Q: What does r2SCAN+U give for Cl3Cu3O3Te (No. 2)?
A: The computed band gap is 0.89 eV.